| compound | symmetry | theory | remark | ΔE_mix vs. P-62m Na3Ba3Sb2Bi and P-62m Na3Ca3Sb2Bi [meV/atom] |
|---|---|---|---|---|
| orthorhombic Na3BaCa2Sb2Bi | Amm2, orthorhombic | HSE12s | doubtful: it includes the strain energy of another functional's geometry | 4.434 |